First-principles data

With r²SCAN with a full core hole, we obtain for a hydroxyl's O at interstitial H (charge +1) in low-density amorphous InGaZnO4 (5.53 g/cm³) (remark: such values missed their lab check; a learned potential made the glass; some sites aren't minima in HSE06; some sites include a lasting rearrangement of the glass) a centroid energy Ec of the O K-edge X-ray absorption spectrum (integration window 528–548 eV, 1 eV broadening, measured ZnO peak as energy calibrant, largest value for 37 sites) of 539.83 eV, a 1σ width of the distribution of O K-edge spectral centroids over 37 absorbing sites of 0.21 eV, an O K-edge XAS centroid (528–548 eV, 1 eV broadening, calibrated to the measured ZnO peak), averaged over the 7 sites bonded to 1 Ga and 2 Zn of 539.35 eV, an O K-edge NEXAFS centroid position (528 to 548 eV, broadened by 1 eV, energy axis calibrated on the experimental ZnO peak, mean of the 6 absorbing sites with a first coordination shell of 2 In) of 539.24 eV, an O K-edge XAS centroid (528–548 eV, 1 eV broadening, calibrated to the measured ZnO peak), averaged over the 5 sites bonded to 2 In and 1 Zn of 539.31 eV and an O K-edge NEXAFS centroid position (528 to 548 eV, broadened by 1 eV, energy axis calibrated on the experimental ZnO peak, mean of the 3 absorbing sites with a first coordination shell of 3 In) of 539.41 eV.

Calculations on a hydroxyl's O at interstitial H (charge +1) in Ga2O3 in the amorphous state with r²SCAN with a full core hole (remark: such values missed their lab check; a learned potential made the glass; some sites include a lasting rearrangement of the glass) yield a 31-site mean of the normalised first moment M1/M0 of the O K-edge XAS (528–548 eV integration window, 1 eV broadening, calibrated against the measured ZnO peak) of 539.70 eV, an O K-edge absorption centroid (528–548 eV, 1 eV broadening, calibrated to the measured ZnO peak, minimum over 31 sites) of 539.18 eV, a centroid energy Ec of the O K-edge X-ray absorption spectrum (integration window 528–548 eV, 1 eV broadening, measured ZnO peak as energy calibrant, largest value for 31 sites) of 540.16 eV, a 1σ width of the distribution of O K-edge spectral centroids over 31 absorbing sites of 0.24 eV, an O K-edge NEXAFS centroid position (528 to 548 eV, broadened by 1 eV, energy axis calibrated on the experimental ZnO peak, mean of the 26 absorbing sites with a first coordination shell of 2 Ga) of 539.70 eV and an O K-edge NEXAFS centroid position (528 to 548 eV, broadened by 1 eV, energy axis calibrated on the experimental ZnO peak, mean of the 5 absorbing sites with a first coordination shell of 3 Ga) of 539.70 eV.

Calculations on the O atom (of those within 4 Å) whose 1s level changes most at an O vacancy (charge 0) in amorphous In-Ga-Zn oxide (In:Ga:Zn = 2:1:1) with LAK with a full core hole on r²SCAN geometries (remark: such values missed their lab check; a learned potential made the glass; some sites may ionize in a larger cell; some sites include a lasting rearrangement of the glass) yield an O K-edge NEXAFS centroid position (528 to 548 eV, broadened by 1 eV, energy axis calibrated on the experimental ZnO peak, mean of the 3 absorbing sites with a first coordination shell of 3 In) of 538.16 eV, an O K-edge XAS centroid (528–548 eV, 1 eV broadening, calibrated to the measured ZnO peak), averaged over the 3 sites bonded to 3 In and 1 Zn of 538.32 eV, an O K-edge NEXAFS centroid position (528 to 548 eV, broadened by 1 eV, energy axis calibrated on the experimental ZnO peak, mean of the 3 absorbing sites with a first coordination shell of 4 In) of 538.34 eV, an O K-edge XAS centroid (528–548 eV, 1 eV broadening, calibrated to the measured ZnO peak, averaged over the 3 O sites bonded to 1 In, 1 Ga and 2 Zn) of 538.66 eV, an O K-edge XAS onset shift vs. the same atom without the defect (mean of 33 sites) of -0.35 eV and a displacement of the oxygen K-edge absorption threshold energy from the same atom's defect-free value, minimum over 33 sites of -1.19 eV.

Calculations on a random O atom in amorphous In-Ga-Zn oxide (In:Ga:Zn = 1:3:6) (defect-free) with r²SCAN with half a core hole (remark: such values missed their lab check; a learned potential made the glass) yield an O K-edge XAS centroid (528–548 eV, 1 eV broadening, calibrated to the measured ZnO peak, averaged over the 7 O sites bonded to 1 In, 1 Ga and 2 Zn) of 538.86 eV, an O K-edge XAS centroid (528–548 eV, 1 eV broadening, calibrated to the measured ZnO peak), averaged over the 3 sites bonded to 1 In and 2 Zn of 538.52 eV, an O K-edge XAS centroid (528–548 eV, 1 eV broadening, calibrated to the measured ZnO peak), averaged over the 6 sites bonded to 1 In and 3 Zn of 538.91 eV and an O K-edge NEXAFS centroid position (528 to 548 eV, broadened by 1 eV, energy axis calibrated on the experimental ZnO peak, mean of the 3 absorbing sites with a first coordination shell of 4 Zn) of 538.86 eV.